First-principles data

We ran r2SCAN on a regular As–As bond with an extra Cl near the interface of As-terminated In0.5Ga0.5As(001) capped by Al2O3 (at a depth of 1.2 Å in In0.5Ga0.5As, measured from interface 1 between its upper As-terminated (001) face and Al2O3) (remark: one site in one model; one charge is only metastable; the passivant doesn't stay bonded at the defect; includes a wider rearrangement of the stack; the same calculation in HSE06 missed its lab check) and found that its thermodynamic charge-state transition energy (+1/0) from the valence band top of In0.5Ga0.5As is -0.88 eV and its thermodynamic charge-state transition energy (0/-1) from the valence band top of In0.5Ga0.5As is -0.04 eV.